single-layer MoS2 in which S has been replaced by Cl at a density of 1.4 per square nanometre, recoil ejection of Mo from the surface, Mo pushed directly away from the surface along its normal, 5 Mo-S and 1 Mo-Cl bonds holding it, 1.77 Å beneath the uppermost atom, 1.40 nm² cell at 0 K by r²SCAN molecular dynamics (remark: not checked against measurements; it probably has to squeeze past another atom) -> threshold recoil energy at which the Mo leaves as MoCl 15.3 eV
chlorinated monoclinic HfO2(-111), with 2.3 terminal Cl and 6.9 bridging Cl per nm², recoil ejection of O from the surface, kick along the outward normal to the O atom, which has 4 O-Hf bonds to the surface and lies 3.14 Å below the highest atom, 1.31 nm² cell at 0 K by r²SCAN molecular dynamics (remark: not checked against measurements; it probably has to squeeze past another atom) -> threshold recoil energy 13.4 eV, minimum recoil energy for ejection over the removal energy at frozen geometry 1.41
initially bare Cu(110), then modified (added S: 1.4 per nm²), recoil ejection of S from the surface, kick along the outward normal to the S atom, which has 5 S-Cu bonds to the surface and is outermost, 0.72 nm² cell at 0 K by r²SCAN molecular dynamics (remark: this method missed its lab check on differences between elements' cohesive energies) -> threshold recoil energy 5.48 eV, minimum recoil energy for ejection over the removal energy at frozen geometry 1.05
hydroxylated monoclinic ZrO2(001), with 7.5 bridging OH per nm², recoil ejection of H from the surface, kick along the outward normal to the H atom, which has 1 H-O bond to the surface and is outermost, 1.07 nm² cell at 0 K by r²SCAN molecular dynamics (remark: not checked against measurements; a weaker kick sends it skimming sideways, and might free it in the end) -> threshold recoil energy 6.37 eV, minimum recoil energy for ejection over the removal energy at frozen geometry 1.24
initially bare W(110), then modified (added H: 10.6 per nm²), recoil ejection of W from the surface, kick along the outward normal to the W atom, which has 10 W-W and 3 W-H bonds to the surface and lies 1.06 Å below the highest atom, 0.85 nm² cell at 0 K by r²SCAN molecular dynamics (remark: this method missed its lab check on differences between elements' cohesive energies; the free atom's calculated spin isn't the real one's; it probably has to squeeze past another atom) -> threshold recoil energy 11.1 eV, minimum recoil energy for ejection over the removal energy at frozen geometry 1.08
Si(110), with one H on each top Si atom, then modified (added H: 1.6 per nm²), recoil ejection of H from the surface, kick along the outward normal to the H atom, which has 1 H-Si bond to the surface and is outermost, 1.25 nm² cell at 0 K by r²SCAN molecular dynamics (remark: this method missed its lab check on differences between elements' cohesive energies) -> threshold recoil energy 3.79 eV, minimum recoil energy for ejection over the removal energy at frozen geometry 1.04
Mo(110)-(2×1)-O, 0.5 ML O in threefold hollow sites, recoil ejection of Mo from the surface, outward kick perpendicular to the surface on the Mo atom (10 Mo-Mo plus 2 Mo-O surface bonds, 1.12 Å below the top atom), 1.12 nm² supercell at 0 K by r²SCAN molecular dynamics (remark: this method missed its lab check on differences between elements' cohesive energies; it probably has to squeeze past another atom) -> threshold recoil energy 11.6 eV, minimum recoil energy for ejection over the removal energy at frozen geometry 1.27
diamond(100)-(2×1), with one H on each dimer atom, recoil ejection of CH from the surface, kick along the outward normal to the group CH as a whole, which has 3 C-C bonds to the surface and whose C lies 1.01 Å below the highest atom, 1.01 nm² cell at 0 K by r²SCAN molecular dynamics (remark: this method missed its lab check on differences between elements' cohesive energies; the threshold for a recoil of one of its atoms alone could be quite different) -> threshold recoil energy 15.3 eV, minimum recoil energy for ejection over the removal energy at frozen geometry 1.32
clean Ge(100)-p(2×2) (buckled dimers) + 3.1 HBr/nm², recoil ejection of Br from the surface, bromine at the very top of the slab, attached through 1 Br–Ge bond, recoiling perpendicularly outward, 0 K, 1.28 nm² cell by r²SCAN molecular dynamics (remark: this method missed its lab check on differences between elements' cohesive energies) -> threshold recoil energy 3.83 eV, minimum recoil energy for ejection over the removal energy at frozen geometry 1.17
O-modified Al(110) (1.1 O nm⁻² added to the bare surface), recoil ejection of AlO from the surface, kick along the outward normal to the group AlO as a whole with ligands that it shared with its neighbours, which has 6 Al-Al and 2 O-Al bonds to the surface and whose Al lies 0.43 Å below the highest atom, 0.90 nm² cell at 0 K by r²SCAN molecular dynamics (remark: this method missed its lab check on differences between elements' cohesive energies; the threshold for a recoil of one of its atoms alone could be quite different) -> threshold recoil energy at which the Al leaves as Al2O 5.81 eV
bare rutile GeO2(110), recoil ejection of Ge from the surface, kick along the outward normal to the Ge atom, which has 6 Ge-O bonds to the surface and lies 1.09 Å below the highest atom, 1.07 nm² cell at 0 K by r²SCAN molecular dynamics (remark: not checked against measurements; may be off, as the trajectory didn't conserve energy well; it passes close to another atom) -> threshold recoil energy at which the Ge leaves as GeO2 8.97 eV
(0001) surface of β-Si3N4 bearing 6.0 F and 6.0 NH per nm², recoil ejection of H from the surface, kick 50° from the outward normal at a random open azimuth to the H atom, which has 1 H-N bond to the surface and lies 0.45 Å below the highest atom, 1.50 nm² cell at 0 K by r²SCAN molecular dynamics (remark: not checked against measurements) -> threshold recoil energy 7.56 eV, minimum recoil energy for ejection over the removal energy at frozen geometry 1.50
initially bare cubic TaN(100), then modified (added Cl: 10.4 per nm²), recoil ejection of Cl from the surface, kick along the outward normal to the Cl atom, which has 1 Cl-Ta bond to the surface and is outermost, 0.77 nm² cell at 0 K by r²SCAN molecular dynamics (remark: not checked against measurements; may be off, as the trajectory didn't conserve energy well; the fragment may still share charge with the slab where its flight was stopped; r2SCAN probably overstates the slab's magnetism) -> threshold recoil energy 5.11 eV, minimum recoil energy for ejection over the removal energy at frozen geometry 1.07
bare NiO(100) slab, recoil ejection of Ni from the surface, Ni recoil perpendicular to and away from the surface, site 0.01 Å below the outermost atom, 5 Ni–O surface bonds, cell area 1.38 nm², 0 K by r²SCAN molecular dynamics (remark: not checked against measurements) -> threshold recoil energy 8.56 eV, minimum recoil energy for ejection over the removal energy at frozen geometry 1.06
reconstructed amorphous Al2O3 with F, recoil ejection of F from the surface, fluorine at the very top of the slab, attached through 1 F–Al bond, recoiling perpendicularly outward, 0 K, 1.11 nm² cell by r²SCAN molecular dynamics (remark: not checked against measurements; a learned potential made the glass) -> threshold recoil energy 8.35 eV, minimum recoil energy for ejection over the removal energy at frozen geometry 1.19
Si0.5Ge0.5(100)-2×1 passivated with one hydrogen atom per dimer atom, recoil ejection of SiH from the surface, kick 50° from the outward normal at a random open azimuth to the group SiH as a whole, which has 3 Si-Ge bonds to the surface and whose Si lies 1.47 Å below the highest atom, 1.22 nm² cell at 0 K by r²SCAN molecular dynamics (remark: not checked against measurements; it passes close to another atom) -> threshold recoil energy at which the Si leaves as SiH2 8.40 eV
reconstructed amorphous InGaZnO4 with OH, plus 0.9 HF per nm², recoil ejection of F from the surface, PKA: F with 1 F–Ga bond to the surface, depth from topmost atom: 0.22 Å, direction: outward normal, cell: 1.16 nm², temperature: 0 K by r²SCAN molecular dynamics (remark: not checked against measurements; the fragment may still share charge with the slab where its flight was stopped; a learned potential made the glass) -> threshold recoil energy 5.70 eV, minimum recoil energy for ejection over the removal energy at frozen geometry 0.98
hydroxylated α-cristobalite SiO2(101) (4.9 OH/nm², as single silanols) with 1.2 HCl/nm² added, recoil ejection of H2O from the surface, outward momentum normal to the surface imparted to the entire H2O moiety, attached via 1 O–Si bond with its O lying 1.40 Å beneath the topmost atom, 1.63 nm² simulation cell, 0 K by r²SCAN molecular dynamics (remark: not checked against measurements; may be off, as the trajectory didn't conserve energy well; it passes close to another atom; the threshold for a recoil of one of its atoms alone could be quite different) -> threshold recoil energy 7.07 eV, minimum recoil energy for ejection over the removal energy at frozen geometry 1.14
bare InP(110) slab, recoil ejection of P from the surface, 25° off-normal (outward) kick at a random open azimuth on the P atom 0.01 Å under the highest atom, 3-fold P-In bonded to the surface, 1.47 nm² surface cell at 0 K by r²SCAN molecular dynamics (remark: not checked against measurements) -> threshold recoil energy 7.09 eV, minimum recoil energy for ejection over the removal energy at frozen geometry 1.31